First-principles data

Q: What does HSE06 give for an As-for-Ge substitution paired with a vacant O site in rutile GeO2 (space group P4_2/mnm) (charge 0, spin 1/2, about Cs symmetry, nucleus: Ge with 5 O at 1.87 to 1.96 Å, with the most spin) (remark: this charge is never the stable one)?
A: The CQ(⁷³Ge) is 28.8 MHz, the ηQ is 0.71, the net spin within the atom's Voronoi cell is 0.405 electrons, the PAW-sphere s spin population of the atom is 0.197 electrons, the Np↑ − Np↓ in the atom's PAW sphere is 0.102 electrons and the integrated d spin density inside the atomic PAW sphere is 0.011 electrons.